Computed values

r²SCAN+rVV10 predicts that a 2D slab of S₄SnZr [P2/m] (5-layer stack) has a cleavage energy Ecl of 0.28 J/m2.

PBE+D3(BJ) gives a sheet of 2H-TaS2 [P63/mmc] (2 layers) a cleavage energy Ecl of 0.55 J/m2.

optB88-vdW predicts that a 2D slab of 1T-PtSe₂ (4-layer stack) (remark: doubtful: it includes the strain energy of another functional's geometry) has a cleavage energy Ecl of 0.39 J/m2.

PBE+D2 predicts that a 2D slab of CdP₂S₆Sn [R-3] (2-layer stack) (remark: doubtful: it includes the strain energy of another functional's geometry) has a cleavage energy Ecl of 0.17 J/m2.

r²SCAN+rVV10 predicts that a sheet of Sb4Se3S3 [P2/m] (2 layers) has a cleavage energy Ecl of 0.29 J/m2.

PBE+D3(BJ) gives a 2D slab of In₂SSe [P-3m1] (3-layer stack) a cleavage energy Ecl of 0.30 J/m2.

LDA gives a sheet of α-GeSe [Pnma] (4 layers) a cleavage energy Ecl of 0.40 J/m2.

PET-MAD-S 1.6+D3(BJ) (machine-learned potential) predicts that a 2D slab of S₂W [P6₃/mmc] (2-layer stack) has a cleavage energy Ecl of 0.51 J/m2.

PBE+D3(BJ) predicts that a 2D slab of 3R-Cl₂Zr (3-layer stack) has a cleavage energy Ecl of 0.33 J/m2.

SevenNet-0+D3(BJ) (machine-learned potential) predicts that a 2D slab of Bi₂Te₃ [R-3m] (2-layer stack) has a cleavage energy Ecl of 0.42 J/m2.

PBE+D3(BJ) predicts that a 2D slab of InS [P-6m2] (4-layer stack) has a cleavage energy Ecl of 0.30 J/m2.

rVV10 predicts that a sheet of CdI2-type FeBr2 [P-3m1] (2 layers) has a cleavage energy Ecl of 0.30 J/m2.

LDA predicts that a sheet of Ga2TeSe [P3m1] (3 layers) has a cleavage energy Ecl of 0.17 J/m2.

PBE+D3(BJ) predicts that a sheet of Hg3AsSe3SI [P63mc] (1 layer) has a cleavage energy Ecl of 0.40 J/m2.

MACE-MPA-0+D3(BJ) (machine-learned potential) gives a 2D slab of InSSbTe₂ [R3m] (2-layer stack) a cleavage energy Ecl of 0.46 J/m2.

PBE+D3(BJ) predicts that a 2D slab of HfSSe [P2/m] (2-layer stack) has a cleavage energy Ecl of 0.42 J/m2.